First-principles data

tetragonal BaTe2 (space group I4/mcm) | r2SCAN meta-GGA | density 5.49 g/cm³ | energy of cohesion 3.62 eV/atom
tetragonal CuGe2Sb2 (space group I41/amd) | r2SCAN+rVV10 | formation energy 0.09 eV/atom
tetragonal BaNi2N2 (space group I4/mcm) | r2SCAN meta-GGA | formation energy -0.32 eV/atom
monoclinic BaSrHf2N4 (space group P21) | r2SCAN meta-GGA | density 6.70 g/cm³ | energy relative to the most stable decomposition products 127 meV per atom | energy of cohesion 5.93 eV/atom